r²SCAN gives CaNiSi (Pnma) a formation energy per atom of -0.5 eV/atom. r2SCAN+rVV10 gives Cs$_2$Pd$_7$Sb$_2$ (P321) a formation energy per atom of -0.3 eV/atom. r²SCAN predicts that NaLaGe (Pnma) has a formation energy per atom of -0.6 eV/atom. r²SCAN predicts that KAgF$_2$ (R$\bar{3}$m) has a formation energy per atom of -2.0 eV/atom. r²SCAN predicts that Ti$_2$W$_4$Al$_2$C$_5$ (P$\bar{6}$m2) has a formation energy per atom of -0.4 eV/atom. r²SCAN predicts that sodium tetrafluoroantimonate (NaSbF$_4$) (Cmm2) has a formation energy per atom of -2.6 eV/atom. r²SCAN gives Gd$_2$Os$_2$I (P$\bar{6}$m2) a formation energy per atom of -0.6 eV/atom. r2SCAN+rVV10 predicts that Ba$_3$In$_2$O$_5$Cl$_2$ (I4/mmm) has a formation energy per atom of -2.6 eV/atom.